Calculated properties

We ran PBE on MgAg2In in Fm-3m (on the lattice of LiAg2In) (remark: without LO-TO splitting) and found that its ω_max(Γ) is 219 1/cm. When Gd4Ti3O12 in R-3 is calculated with PBE+U, the unit-cell edge length a is 5.509 angstrom and the c-axis length is 25.69 angstrom.